a learned potential, on slabs that it relaxed and DFT didn't predicts that MgFeGaO<sub>4</sub> in P4<sub>1</sub>22, no. 91 has an average surface energy of the equilibrium crystal shape from slabs relaxed with a machine-learned potential rather than DFT of 1.793 J m⁻², a relative area of the predominant {hkl} family on the equilibrium crystal shape (ECS), from MLIP-optimized slabs without DFT reoptimization of 29 %, an equilibrium morphology flatness from MLFF-optimised slabs without DFT re-optimisation of 1, a Wulff shape elongation (MLIP-relaxed slabs, no DFT relaxation) of 1.07 and an ECS sphericity from MLFF-relaxed slabs without DFT relaxation of 0.97.
r2SCAN+rVV10 predicts that Hg<sub>8</sub>Bi in P-1, no. 2 has a V/N of 26.4 Å^3/atom.
DFT-r2SCAN gives the (112) surface of TaCo2B2 in I4/mmm an O adsorption energy (r2SCAN) of -1.484 eV.
DFT-r2SCAN predicts that a (-112)-oriented Hf<sub>3</sub>TiO<sub>8</sub> surface in P-1, no. 2 has a γ<sub>surf</sub> of 1.12 J m⁻².
DFT-r2SCAN predicts that Ba<sub>2</sub>Mg<sub>5</sub>Pb<sub>3</sub> in Ibam, no. 72 has a V/N of 30.8 Å^3/atom.
r2SCAN+rVV10 gives triclinic Ca₃₅AuN₁₂Te₁₈ in No. 1 (remark: the magnetic order is undecided) a maximum on-site magnetic moment of 0.55 μB, a μ_0M_s of 0.01 T and an energetic preference for ferromagnetism over the lowest-lying alternative ordering of -1 meV per magnetic atom.
DFT-r2SCAN gives MgCd<sub>4</sub>O<sub>5</sub> in I-4, no. 82 a V/N of 15.2 Å^3/atom.
RPBE gives a (110)-oriented Pt<sub>2</sub>ZnAl surface in Fm-3m, no. 225 (slab: large) a ΔE_H (RPBE) of -0.09 eV, a DFT-RPBE CO adsorption energy of -0.703 eV and a RPBE ΔΔE_ads (H − CO) of 0.61 eV.
a search for surface states (r2SCAN) predicts that AgCuInGaTe<sub>4</sub> in I-4, no. 82 (remark: may differ on a face or cut of like energy; a narrow gap among heavy atoms, without spin-orbit coupling) has a calculated intrusion of empty surface bands into the bulk gap of 0.00 eV, a calculated band gap narrowing due to occupied surface states of 0.00 eV and a calculated energy range of the band gap covered by surface states of 0.00 eV.
r2SCAN+U, at the ground state's structure predicts that Sr<sub>2</sub>AlO<sub>3</sub>F in P4/nmm, no. 129 has an estimated energy separation from the Ce³⁺ 5d state to the conduction band minimum of 0.55 eV.
DFT-r2SCAN predicts that BaAu<sub>3</sub>Ga<sub>2</sub> in Cmcm, no. 63 has a magnetic moment of 0.00 Bohr magnetons per atom.
DFT-r2SCAN predicts that TaOs in Pm-3m, no. 221 has a V/N of 15.9 Å^3/atom.